Simulation summary

orthorhombic ScAlN₂ (space group Cmmm) / DFT-HSE06 (remark: doubtful: the cell and its end members may not have kept one structure) / mixing energy relative to AlN and ScN in the P42/mnm structure 85.82 meV atom⁻¹